crystal & symmetry & functional & formation enthalpy [eV atom⁻¹] \\
\hline
Mg$_4$PbSSe$_2$Te$_2$ & Cm & DFT (r2SCAN) & -1.10 \\
Ag$_2$GeLaSn & I4mm & hybrid DFT (HSE06) & -0.51 \\
Bi$_2$Mg$_4$RbSb & P4/mmm & SevenNet-l3i5 (machine-learned potential) & -0.36 \\
Pt$_6$TaV & Cmmm & TM & -0.57 \\